When AlB2-type HfB2 (+3% [0001] uniaxial strain, lateral dimensions fixed) is calculated with TPSS, the density of states within about 0.2 eV of the Fermi energy is 0.101 states/eV per atom, the ΔE vs. the undeformed cell is 12.21 meV atom⁻¹ and the stress along the uniaxial loading direction (positive for tension) is 13.01 GPa.
We ran AM05 on cadmium magnesium zinc sulfide (CdMg2ZnS4) in P3m1 (remark: without LO-TO splitting) and found that its ω_max(Γ) is 380 cm-1.
When hexaiodobenzene (C6I6) ((001) biaxial strain, ε_∥ = -2.25%, ε_⊥ = 0) is calculated with OFR2, the calculated E_gap is 1.21 eV.
When potassium ytterbium selenide (KYbSe2) in P63/mmc is calculated with r²SCAN (remark: 4f levels left out), the hole effective mass (harmonic mean over directions) is 0.514 m0.
When Ge5Si3C6 in Cm (+1% biaxial strain parallel to (001)) is calculated with r²SCAN, the density of states within about 0.4 eV of the Fermi energy is 0.081 states/eV per atom, the ΔE vs. the undeformed cell is 2.227 meV atom⁻¹ and the ⟨σ_∥⟩ (tension positive) is 2.946 GPa.
When Bi2Te3-type In2Te3 in R-3m is calculated with r2SCAN+rVV10, the density of states within about 0.2 eV of the Fermi energy is 0.227 states/eV per atom and the energy per atom referenced to the F-43m structure is -6.93 meV atom⁻¹.
We ran GGA-PBEsol on Na2AlBO4 in I-4 and found that its unit-cell edge length a is 4.870 Å, its cell length c is 7.005 Å, its density is 2.953 g/cm3 and its average nearest-neighbor distance is 1.742 Å.
We ran PET-OMat-S (machine-learned potential) on Zn8SSe7 in P3m1 and found that its formation energy is -0.72 eV/atom.
We ran SevenNet-l3i5 (machine-learned potential) on lutetium zirconium titanium germanide (LuZr4TiGe4) in P4/m and found that its formation energy is -0.77 eV/atom.
When NaCl-type BaS (+0.8% biaxial strain parallel to (111)) is calculated with HSE06, the calculated lowest direct bandgap is 3.275 eV. In experiments on unstrained BaS (NaCl structure, Fm-3m), the smallest direct gap is 3.94 eV (2 K, at X).
We ran MACE-MPA-0 (machine-learned potential) on In2AlPAs2 in Pm (-1% [001] uniaxial strain) and found that its ΔE vs. the undeformed cell is 0.830 meV atom⁻¹ and its stress along the uniaxial loading direction (positive for tension) is -1.010 GPa.
We ran r²SCAN on chromium silver zinc selenide (Cr4AgZnSe8) in F-43m and found that its unit-cell edge length a is 10.61 Å, its density is 5.636 g/cm3 and its average nearest-neighbor distance is 2.498 Å.
We ran PET-OMat-S (machine-learned potential) on the Ta-Ni compound TaNi7 in I4/mmm and found that its formation energy is -0.16 eV/atom.
We ran r²SCAN on BTe3O3F15 in P63/m (-3% biaxial strain parallel to (0001)) and found that its electron band mass is 1.09 m0.
When C2H12Tl2N2 in P21/c is calculated with r2SCAN+D3(BJ), the density is 4.024 g/cm3, the average nearest-neighbor distance is 1.287 Å, the unit-cell edge length a is 5.105 Å, the b lattice parameter is 7.328 Å and the average Tl-site bond length (2 nearest neighbors) is 1.766 Å.
We ran PET-OMat-S (machine-learned potential) on silver aluminum thallium sulfide (Ag2AlTlS4) in I-4 and found that its Voigt–Reuss–Hill shear modulus is 16.19 GPa, its E_Hill is 44.11 GPa, its C11 is 68.12 GPa, its C12 is 48.00 GPa, its C13 is 46.68 GPa and its C33 is 63.61 GPa.
When BaCrFeP2O8 in R3 is calculated with r²SCAN, the average volume per atom is 12.1 Å^3/atom.
When vanadium chromium carbide (VCrC) in P-31m is calculated with SevenNet-l3i5 (machine-learned potential), the bulk elastic modulus is 239 GPa.
We ran M06-SX on lead tin telluride (Pb3SnTe4) in C2/m and found that its calculated E_gap is 1.00 eV.
We ran SevenNet-l3i5 (machine-learned potential) on the Co-Nb compound CoNb6 in I4/mmm and found that its minimum optical phonon frequency ω_min at the Γ point (imaginary modes negative) is 36.56 cm-1.
We ran GGA-PBEsol on LaNiO2 in P4/mmm (at 5 GPa) (remark: doubtful) and found that its average volume per atom is 12.3 Å^3/atom.
We ran BEEF-vdW on Ta4MoSSe9 in R3m (-1.2% biaxial strain parallel to (0001)) and found that its density of states within about 0.4 eV of the Fermi energy is 0.527 states/eV per atom.
When Pb3ZnS4 in P-43m is calculated with LMBJ, the hole effective mass (harmonic mean over directions) is 0.773 m0.
We ran LAK on tetragonal CsO2 (+2.4% biaxial strain parallel to (001)) and found that its calculated E_gap is 0.00 eV.